Simulation summary

| Formula | Symmetry | Case | Method | Remark | Result |
|---|---|---|---|---|---|
| Ca$_{3}$PdN | Pm$\bar{3}$m, cubic | - | r²SCAN+rVV10 | - | net magnetic moment 0.0 μB/atom |
| Ag$_{2}$SnSeS$_{2}$ | Imm2, orthorhombic | - | r²SCAN+rVV10 | - | density 5.26 g/cm³; energy above competing phases 36 meV/atom; cohesive energy 3.40 eV/atom |
| Bi$_{7}$FeSb$_{24}$S$_{48}$ | P1, triclinic | - | r²SCAN+rVV10 | the magnetic order is undecided | net magnetic moment 0.1 μB/atom |
| ordered Mg$_{0.25}$Cd$_{0.75}$S | P$\bar{4}$3m, cubic | phosphorus incorporated on the sulfur sublattice | the study of a defect (r²SCAN+rVV10, along one configuration coordinate) | - | defect's Huang-Rhys factor 18.4; room-temperature width of the acceptor's emission band 0.38 eV |